Calculated properties

hcp Ag, substitutional Nb atom (Nb_{Ag}), dopant: Nb, 4.17%
functional: r2SCAN
remark: doubtful: the differences between the cells may be largely numerical noise or rounding
change in volume per atom: 0.052 %

Ca2Au3Bi [P6/mmm], Mg substituting for Ca (next to 8 Au, 4 Bi and 2 Ca), 12.5% Mg
functional: r2SCAN
remark: doubtful: the k-mesh, or the interpolation on it, may be too coarse
change in volume per atom: -0.980 %

A15 Cr3Rh [Pm-3n], Y substituting for Rh, 12.5% Y
functional: r2SCAN
remark: doubtful
change in volume per atom: 3.503 %

BaAuZn2Ga [I4mm], Hf at the Ba position (Hf_{Ba}), substituted fraction x = 1/5
functional: PBEsol
change in volume per atom: -6.086 %

PbTe3 [P4/nmm], Se at the Te position (Se_{Te}) (next to 6 Te), substituted fraction x = 1/24
functional: r2SCAN
change in volume per atom: -0.532 %

Pd9NiSn2 [P4/mmm], Pb at the Sn position (Pb_{Sn}), substituted fraction x = 1/4
functional: PBEsol
remark: doubtful
change in volume per atom: 0.906 %

CsAg3F6 [P1], Cd at the Ag position (Cd_{Ag}) (site 1 of 3), substituted fraction x = 1/9
functional: r2SCAN
remark: doubtful: the cells may be in different spin or electronic states, so their differences needn't come from the stated change
change in volume per atom: 1.183 %

TiCo2Pt [P4/mmm], Au at the Pt position (Au_{Pt}), dopant: Au, 12.5%
functional: r2SCAN
remark: doubtful: the cells may be in different spin or electronic states, so their differences needn't come from the stated change
change in volume per atom: 3.987 %

V2O5 [Fdd2], N at the O position (N_{O}) (site 1 of 3), dopant: N, 3.33%
functional: r2SCAN
remark: doubtful: the cells may differ in a second way, such as a distortion that only some of them made, so their differences needn't come from the stated change
change in volume per atom: -4.730 %

β-CoGa, sodium dopant on a cobalt site, 1 in 16
functional: r2SCAN
remark: doubtful: the cells may be in different spin or electronic states, so their differences needn't come from the stated change
change in volume per atom: 3.417 %

Hg6S5Te [C2], Cl substituting for S (site 3 of 3), 1 in 15
functional: r2SCAN+D3(BJ)
remark: doubtful: two programs disagree under rev-vdW-DF2
change in volume per atom: -1.678 %

CaMgCu [P4/nmm], Au at the Cu position (Au_{Cu}), dopant: Au, 12.5%
functional: r2SCAN
change in volume per atom: 0.477 %

In4As3Sb [Pmm2], Sn at the In position (Sn_{In}) (next to 4 As), substituted fraction x = 1/16
functional: r2SCAN
change in volume per atom: 0.751 %

Ca2Zn7Ga [P-4m2], Au at the Zn position (Au_{Zn}) (site 2 of 5), dopant: Au, 7.14%
functional: r2SCAN
change in volume per atom: 0.665 %

HoNi4Au [F-43m], Fe at the Ni position (Fe_{Ni}), dopant: Fe, 25%
functional: PBEsol
remark: doubtful
change in volume per atom: 1.886 %

Yb3InC [Pm-3m], Mg substituting for In, 1 in 8
functional: r2SCAN
change in volume per atom: 0.469 %

CsVCl6 [F-43m], Se substituting for Cl, 1 in 24
functional: r2SCAN
change in volume per atom: 1.663 %

NaCoF3 [Cmcm], Cl at the F position (Cl_{F}) (site 1 of 2), substituted fraction x = 1/18
functional: HSE06
remark: doubtful: the run may have ended in a false, metastable or unconverged electronic or spin state
change in volume per atom: 5.108 %

FeGa5 [I4/mcm], In at the Ga position (In_{Ga}) (2-fold site), substituted fraction x = 1/20
functional: PBEsol
remark: doubtful
change in volume per atom: 2.408 %

TaNbCo5Ni [P4/mmm], Cu substituting for Co (next to 8 Co and 4 Nb), 1 in 20
functional: r2SCAN
remark: doubtful: the cells may be in different spin or electronic states, so their differences needn't come from the stated change
change in volume per atom: 1.460 %

pyrite-type PdN2, Cd at the Pd position (Cd_{Pd}), dopant: Cd, 12.5%
functional: r2SCAN
remark: doubtful
change in volume per atom: 2.766 %

Mg2InBi [Pmmn], Hg at the In position (Hg_{In}), substituted fraction x = 1/8
functional: r2SCAN
remark: doubtful: the k-mesh, or the interpolation on it, may be too coarse
change in volume per atom: -0.492 %

1T-PtS2, Sc at the Pt position (Sc_{Pt}), substituted fraction x = 1/9
functional: r2SCAN+rVV10
remark: doubtful: the k-mesh, or the interpolation on it, may be too coarse
change in volume per atom: 2.153 %

Pt7Ni [Fm-3m], Ag at the Ni position (Ag_{Ni}), substituted fraction x = 1/4
functional: r2SCAN
remark: doubtful
change in volume per atom: 1.034 %